SrPtSi2 (Cmcm) by DFT (r2SCAN) => field gradient Vzz (Pt) -8.96 ×10²¹ V/m², field gradient's asymmetry (Pt) 0.76
Sn4GeTe4Se (R3m), electrons by r2SCAN+SOC (remark: The undoped crystal's own electrons and holes change the coefficient by 10 μV/K or more up to 10¹⁸ per cm³ at 300 K, up to 10¹⁹ at 600 K and up to 10²⁰ at 900 K, and the second set's often at heavier doping and lower temperature too. Those values hang on the gap, and on giving electrons and holes the same relaxation time. r2SCAN usually makes a gap too narrow. HSE06 gives these bands a gap of 0.17 eV) => highest power factor over relaxation time (with a coefficient of at least 100 microvolt per K, 300 K) 13 ×10¹⁰ W/(m K² s), highest power factor over relaxation time (with a coefficient of at least 100 microvolt per K, 600 K) 60 ×10¹⁰ W/(m K² s)
BaMg2CrH8 (P-3m1) by r2SCAN shifted to the HSE06 gap => direct absorption at 589 nm 11 per μm
LiAg2PbF8 (P1) by DFT (r2SCAN) => magnetisation 0.072 T
Bi4Te3Se3 (R3m) by HSE06+SOC => undoped conductivity over relaxation time (c, 600 K) 0.20 ×10¹⁸ per Ω m s, undoped conductivity over relaxation time (c, 900 K) 0.50 ×10¹⁸ per Ω m s
Na3Nd(BO3)2 (P2_1/c) by DFT (r2SCAN) => hole Frohlich coupling 10.4
BaCa2Si3O9 (P-1), La at the Ba position, in the growth regime where the defect forms most readily by r2SCAN with HSE06 band edges (remark: further charges may be stable) => formation energy with Fermi level at valence band top (charge +1) -3.44 eV
Sc5Ir2Sn4 (Pbam), 193Ir Mössbauer resonance by DFT (r2SCAN) => quadrupole splitting (Ir) 4.10 mm/s, field gradient Vzz (Ir) 26.4 ×10²¹ V/m², field gradient's asymmetry (Ir) 0.17